First-principles data

compound, symmetry, functional, result
C₁₂H₁₀Cu₃N₃₆O₂, P1̄, r2SCAN+rVV10, compression modulus 42 GPa
Ni₄Pt₄V, I4/mmm, r²SCAN, N_3d(EF) of V in states/(eV·V atom) 0.54; N_3d(EF) of Ni in states/(eV·Ni atom) 0.92; N_5d(EF) of Pt in states/(eV·Pt atom) 0.42
Mg₈Sc₃, R3̄m, r²SCAN, average volume per atom 22.6 Å^3/atom
K2Cu5(OH)4Cl8·2H2O, Pc, r²SCAN, electron effective mass 16.00 mₑ
NaLuO2, R-3m, r²SCAN, main component Vzz of the EFG tensor at Na -0.38 ×10²¹ V/m²; Na-site field-gradient asymmetry parameter 0.00; unsigned quadrupole coupling constant (QCC) of Na 0.946 MHz; highest nuclear quadrupole resonance frequency of sodium 0.473 MHz; main component Vzz of the EFG tensor at Lu 14.2 ×10²¹ V/m²; Lu-site field-gradient asymmetry parameter 0.00
BaF₆Mg, C2/m, r²SCAN, elastic tensor component C44 8.8 GPa; elastic tensor component C55 48.2 GPa; elastic tensor component C66 8.8 GPa; elastic tensor component C15 -8.4 GPa; elastic tensor component C25 -1.5 GPa; elastic tensor component C35 -12.5 GPa
PuSSe, P2₁/c, r²SCAN, D(EF) with spin-orbit interaction 0.64 per eV per atom
O₆PaScSr₂, P2₁/c, r²SCAN, unsigned quadrupole coupling constant (QCC) of Sc 3.03 MHz; highest nuclear quadrupole resonance frequency of scandium 0.639 MHz; main component Vzz of the EFG tensor at Pa 9.07 ×10²¹ V/m²; Pa-site field-gradient asymmetry parameter 0.48
Al₂Cu₅Zn₂, C2/m, r²SCAN, main component Vzz of the EFG tensor at Zn -1.27 ×10²¹ V/m²; Zn-site field-gradient asymmetry parameter 0.26; unsigned quadrupole coupling constant (QCC) of Zn 3.74 MHz; highest nuclear quadrupole resonance frequency of zinc 1.11 MHz; main component Vzz of the EFG tensor at Al -0.76 ×10²¹ V/m²; Al-site field-gradient asymmetry parameter 0.07
Sr4Cu3Mn2O4S4, Ibam, r²SCAN, mean Bader charge on strontium atoms 1.53 e; mean Bader charge on copper atoms 0.41 e; mean Bader charge on manganese atoms 1.52 e; mean Bader charge on oxygen atoms -1.39 e; mean Bader charge on sulfur atoms -1.21 e
NaO₈PuSW, I4̄, r²SCAN, average volume per atom 12.8 Å^3/atom
N₂Nd₄Se₃, C2/c, r²SCAN, effective mass of electrons at an angle of 24° to [101̄] 0.57 mₑ; effective mass of electrons at an angle of 13° to [101] 0.73 mₑ; me* along b 3.0 mₑ